Simulation summary

Calculations on an O₂Ge≡Ge• centre near the GeO2/Ge(001) interface, model 2 (1.2 Å into the a-GeO2 from interface 1) with HSE06 (remark: one site in one model; this method missed its lab check) yield an isotropic HFCC (73Ge) of the atom with the largest spin population, charge state 0 of -306.3 MHz. With HSE06, we obtain for a Ge dangling bond (backed by two Ge and one O) with B in place of the Ge near the interface of Al2O3 on Ge(001) (0.8 Å below the upper Al2O3/Ge(001) interface (interface 1), in the Ge) (remark: one site in one model; the defect moves or rebonds away from this site; this method missed its lab check) an isotropic HFCC (73Ge) of the atom with the largest spin population, charge state -1 of -246.3 MHz.